First-principles data

Crystal & Method & Remark & Result \\
\hline
Ti(0001) [P6$_{3}$/mmc]/Ga$_{4}$GeO$_{8}$(20$\bar{1}$) [C2/m] & r2SCAN+rVV10 with HSE06 band edges & this method failed a lab check: a barrier's change between two metals on one substrate & n-type Schottky barrier height 0.41 eV; p-type Schottky barrier height 3.83 eV \\
a-Al$_{0.8}$Si$_{0.2}$O$_{1.16}$N$_{0.29}$–GaN interface & r2SCAN with hybrid band edges & a learned potential made the glass & hole tunneling barrier 0.361 eV \\
GdTaO$_{4}$(001) [P2/c] with a Cu$_{3}$Au(100) [Pm$\bar{3}$m] overlayer & r2SCAN+rVV10 & - & shortest interatomic distance across the interface 2.01 Å; interface dipole potential 0.57 eV \\
Ag(001)/Pt$_{2}$Si(101) interface & r2SCAN+rVV10 & - & work of separation 2.33 J/m2; work of adhesion (capped at twice the metal surface energy) 2.33 J/m2; contact angle (CA) 37 °; metal–substrate distance 2.09 Å \\